DFT (PBEsol) run on hexagonal AlYO3 in No. 194, at 4 GPa finished: enthalpy relative to the R32 structure = -131.6 meV/atom
r2SCAN+D3(BJ)-ATM+SOC run on MgSnO3 in R3c, at 5 GPa finished: enthalpy relative to the R32 structure = -20.55 meV/atom
DFT (PBEsol) run on Zn2NaBO3F2 in No. 167, at 5 GPa finished: enthalpy relative to the R32 structure = 0.020 meV/atom